| formula | space group | system | method | result |
|---|---|---|---|---|
| hexagonal Au2InSb | No. 187 | - | vdW-DF-cx | density of states within about 0.2 eV of the Fermi level 0.344 states/eV per atom; mean Fermi velocity 9.694 10⁵ m/s |
| orthorhombic ordered Ge0.375Si0.625 | No. 38 | -1.6% uniaxial strain along [010] | DFT (LDA) | volume 20.4 Å³/atom |
| trigonal ordered In0.5Ga0.5S0.25Se0.75 | No. 156 | at 0.5 GPa | GW (G0W0 from PBE) | theoretical band gap 1.40 eV |
| cubic Cu3In | No. 221 | on the lattice of Ag3In | DFT-PBE | density of states within about 0.2 eV of the Fermi level 0.366 states/eV per atom; mean Fermi velocity 10.48 10⁵ m/s |